When a bilayer of GaSe-type GaInSe2 (Se-Ga-In-Se from the bottom) on ZrSe2 in AbC CbbC stacking (sites lettered from the bottom, anions in capitals, strained to a common lattice) is calculated with HSE06-D3(BJ) on r2SCAN+rVV10 geometries (remark: not checked against measurements; sensitive to the layer spacing, which this method didn't relax), the energy relative to AbC AccA stacking is 122.91 meV per unit cell.

We ran HSE06-D3(BJ) on r2SCAN+rVV10 geometries on a heterobilayer of antiparallel GaSe-type InS stacked on SnSe₂ in the AbC BaaB configuration (sites lettered from the bottom, anions in capitals, strained to a common lattice) (remark: not checked against measurements; sensitive to the layer spacing, which this method didn't relax) and found that its energy relative to AbC AccA stacking is 3.06 meV per unit cell.